DFT-r2SCAN predicts that AgKNbO4Rb (space group No. 82) (remark: doubtful: the cell and its end members may not have kept one structure) has a ΔE_mix vs. I-4 K2AgNbO4 and I-4 Rb2AgNbO4 of 18.67 meV per atom.